Computed values

Task: estimate the rev-vdW-DF2//r2SCAN+rVV10 result for the reaction Hf(NEtMe)4 → C12H31HfN4* + H* (by C-H scission; Hf(NEtMe)4 = tetrakis(ethylmethylamido)hafnium) at a full inhibitor layer of acetic acid (bound by AcOH → C2H3O2* + ½ H2; 6.7 per nm²), less one molecule per cell, on bare Cu(111) (1.48 nm² cell) (remark: not checked against measurements; a product has no bond to the surface, and might desorb; the inhibitors move aside, over an unknown barrier).
Answer: reaction energy to the adsorbed products, relative to the separated reactants 0.17 eV

Q: What does r2SCAN+rVV10//rev-vdW-DF2 give for breakdown of Ti(NH2)(HI)I2 already adsorbed on N/Ti-terminated TiN(100) into Ti(NH2)I2* and HI* (remark: this method puts whole depositions too far uphill; a bond is so stretched that an adsorbate may be little more than its pieces)?
A: The reaction energy at infinite separation of the adsorbed species is 0.18 eV.

Task: estimate the RPBE//rev-vdW-DF2 result for loss of one H atom from adsorbed CH2NH to the surface, forming CH2N* and H*, on Al-terminated Al3Ti(110) (remark: not checked against measurements).
Answer: reaction energy at infinite separation of the adsorbed species -0.25 eV

Q: What does r2SCAN+rVV10//rev-vdW-DF2 give for adsorbed MoF2 + adsorbed H → adsorbed MoF + adsorbed HF on Si-terminated tetragonal MoSi2(112) (remark: this method puts whole depositions too far uphill; the surface itself rearranges)?
A: The reaction energy at infinite separation of the adsorbed species is -0.16 eV.

Q: What does rev-vdW-DF2 on r2SCAN+rVV10 geometries give for the reaction Si-H + HF → Si-F + H2 of one molecule with one Si-H bond in hydrogenated amorphous silicon nitride (a-SiN:H, 20 at.% H, Si44N62H26 supercell) (mean over 3 typical bonds) (remark: the same calculation in r2SCAN+rVV10 missed its lab check on reaction energies; the glass is a bond-switching model)?
A: The reaction energy (relative to the gas-phase molecule and pristine glass, by-product in the gas phase, negative if exothermic) is -1.35 eV.

Q: What does r2SCAN+rVV10//rev-vdW-DF2 give for breakdown of Ni(PF3)4 already adsorbed on Al/Ni-terminated NiAl(110) into Ni(PF3)3* and PF3* (remark: this method puts whole depositions too far uphill)?
A: The reaction energy at infinite separation of the adsorbed species is -1.48 eV.

Q: What does r2SCAN+rVV10 give for the reaction ZrCp(NMe2)3 → Zr(C5H5)(NMe2)2* + NMe2* (ZrCp(NMe2)3 = (cyclopentadienyl)tris(dimethylamido)zirconium) on clean W(110) (1.13 nm² cell) (remark: not checked against measurements)?
A: The E(adsorbed products) − E(separated reactants), with the surface annealed is -4.48 eV.

Q: What does optB88-vdW//rev-vdW-DF2 give for CH3CH_ad → CH3_ad + CH_ad on NiSi(010) (Ni/Si-term., b < a < c) (remark: not checked against measurements)?
A: The reaction energy at infinite separation of the adsorbed species is -0.11 eV.

Q: What does rev-vdW-DF2 give for the reaction step Ta(NH2)Cl2(ad) → Ta(HCl)(NH)Cl(ad) over ε-TaN(10-11) with nitrogen termination (remark: this method puts whole depositions too far uphill)?
A: The reaction energy at infinite separation of the adsorbed species is 1.64 eV.

Task: estimate the RPBE//r2SCAN+rVV10 result for the reaction H* + H* → H2(g) (recombinative desorption) at the two atoms of one dimer (Si-H and Si-H) on otherwise clean Si(001)-2×1 with one As atom substituted at the nearest equivalent top-layer site that is not bonded to the site (2.36 nm² cell) (remark: not checked against measurements).
Answer: ΔE_rxn (separated products) 1.74 eV, ΔEr to the adsorbed product state, prior to desorption 1.74 eV and E_des of the gaseous product 0.00 eV

Task: estimate the rev-vdW-DF2 result for the reaction Mo(N(CH3)2)2(NH)* → Mo(N(CH3)2)2* + NH* on Mo/N-terminated β-Mo2N(001) (remark: this method puts whole depositions too far uphill).
Answer: reaction energy at infinite separation of the adsorbed species -0.21 eV

Q: What does RPBE//rev-vdW-DF2 give for the reaction H2* → 2 H* on Ru(0001) precovered with 1.3 dmbd per nm² (1.59 nm² cell, dmbd: 2,3-dimethylbutadiene) (remark: not checked against measurements)?
A: The reaction energy at infinite separation of the adsorbed species is -0.76 eV.

Task: estimate the HSE06-D3(BJ)//r2SCAN+rVV10 result for the reaction [C2H5O]* + MoO2Cl2 → Cl* + [C2H5O]MoO2Cl at a full inhibitor layer of ethanol (bound by EtOH + OH* → C2H5O* + H2O; 4.1 per nm²), less one molecule per cell, on amorphous TiO2 with 4.1×10¹⁴ OH/cm² (1.46 nm² cell) (remark: not checked against measurements; in the adsorbed product the ligand only bridges to the surface; one patch of a glass that a learned potential made).
Answer: reaction energy to the adsorbed products, relative to the separated reactants -1.55 eV

Q: What does rev-vdW-DF2//r2SCAN+rVV10 give for the reaction O-H* + Si(nPr)Cl3 → O-Si(nPr)Cl2* + HCl (Si(nPr)Cl3 = trichloro(propyl)silane) on amorphous SiO2 with 4.1 OH per nm² (1.45 nm² cell) (remark: not checked against measurements; one patch of a glass that a learned potential made; the slab has a lower form)?
A: The reaction energy to the adsorbed products, relative to the separated reactants is -0.90 eV, the reaction energy including product desorption, relative to the separated reactants is -0.44 eV, the ΔE_rxn (separated reactants → separated products, surface annealed) is -0.60 eV and the product desorption energy is 0.46 eV.

Task: estimate the optB88-vdW//rev-vdW-DF2 result for the BBB* → B2* + B* step on ruthenium/silicon-terminated CsCl-type RuSi(110) (remark: not checked against measurements; the surface itself rearranges).
Answer: reaction energy at infinite separation of the adsorbed species 0.73 eV

Q: What does r2SCAN+rVV10//rev-vdW-DF2 give for formation of cyclo[C(CHCH)CCCHCHCH]* and H* from cyclo[C(CHCH)CCHCHCHCH]* on the Mo(321) facet (remark: not checked against measurements)?
A: The reaction energy at infinite separation of the adsorbed species is -1.05 eV.